First-principles data

* NbW₃S₈ (Cmcm): LDA (remark: doubtful: it includes the strain energy of another functional's geometry) formation energy -1.1 eV atom⁻¹
* Mo2BC (I-4m2), -2% biaxial strain in the (001) plane: PBEsol average volume per atom 10 Å³ per atom
* WMoTe4 (Pmma): LDA computed minimum vertical band gap 0.808 eV
* Na₂Cl₃ (R3̄c): PBE+D3 (remark: doubtful: it includes the strain energy of another functional's geometry) formation energy -1.3 eV atom⁻¹
* Zr2Br5Cl3 (P1), +2.4% biaxial strain in the (010) plane, other dimensions held: GLLB-SC (remark: doubtful) average electron effective mass 4.18 m_0
* MgGa₂SiO₆ (P6̄m2), 3 GPa: HSE06@PBE computed minimum vertical band gap 2.516 eV
* hexagonal diamond Si (P6₃/mmc), biaxially strained by -1% in the (101̄0) plane: LAK lowest Γ-point phonon frequency excluding acoustic modes (imaginary reported as negative) 128.2 cm^-1
* Nb₆Co₁₁B₅ (C2/m): PBE lattice constant a 11.25 Å, b 7.897 Å, unit cell dimension c 6.677 Å, conventional unit cell angle β 120.8 °